Simulation summary

crystal	functional	remark	result
TiSi2(021) (Cmcm) on top of zinc-blende BN(110)	r²SCAN+rVV10	this method failed a lab check: work of separation	work of separation per unit area 1.12 J/m²
NaF(100) on top of RbPrSe2(0001), fit 3	r²SCAN+rVV10	-	work of separation per unit area 0.158 J/m²; d_min (film–substrate) 2.82 Å; interface dipole barrier 0.296 eV